DFT results

[DFT-r2SCAN] LaTlI, Sr substituting for La in a sheet, 1 in 8 (remark: doubtful): E_vac − EF = 4.3 eV
[DFT-PBEsol] MgIr2In (Fm-3m), (110) surface, 4.5 Å film: E_vac − EF = 3.8 eV
[DFT-HSE06] Sc4O5(001) slab (#87), 8.6 Å thin film: E_vac − EF = 1.7 eV
[SG4] Hf5TaRu6(001) slab (#71), 20.3 Å thin film: E_vac − EF = 4.2 eV
[DFT-HSE06] La3Co2Ga3(010) slab (#12), 8.7 Å thin film: E_vac − EF = 3.3 eV
[DFT-PBEsol] CoNiSi(110) slab (#62), 5.9 Å thin film: E_vac − EF = 4.9 eV
[DFT (LDA)] TiVSn(001) slab (#139), 7.1 Å thin film: E_vac − EF = 4.2 eV
[DFT-HSE06] TaNb2Ge2(101) slab (#127), 9.4 Å thin film: E_vac − EF = 3.9 eV
[DFT-PBEsol] IrPtSn4(101) slab (#123), 14.8 Å thin film: E_vac − EF = 4.3 eV
[DFT (LDA)] Bi2Sb4SeTe8, neutral Se on the Sb site (site 3 of 4) in a sheet, 30-atom simulation cell (remark: doubtful): E_vac − EF = 5.2 eV
[DFT-PBEsol] Sc2V2O7 (C2/m), (010) surface, 4.4 Å film: E_vac − EF = 2.6 eV
[BEEF-vdW] SrAl, film with its surfaces parallel to the (11-20) planes, ca. 9 Å thick, outermost aluminum exchanged for tin: E_vac − EF = 3.5 eV
[HISS] NiAl5(110) slab (#123), 3.9 Å thin film: E_vac − EF = 4.6 eV
[DFT (LDA)] Ba2Ir3O8(110) slab (#12), 11.1 Å thin film: E_vac − EF = 3.5 eV
[DFT-HSE06] CaLa2Ni2(110) slab (#65), 12.1 Å thin film: E_vac − EF = 2.6 eV
[DFT-r2SCAN] MnAu4Ag(101) slab (#123), 9.4 Å thin film (remark: not the ground state): E_vac − EF = 4.7 eV